Crystal, Symmetry, Functional, Result
trigonal PtCoNiSi6, "P3m1, No. 156", DFT-PBEsol, formation enthalpy -0.52 eV atom⁻¹
KYCu2O4, Amm2, SevenNet-0 (machine-learned potential), lowest q = 0 optical phonon frequency ν_opt (minus sign if imaginary) -148.3 cm-1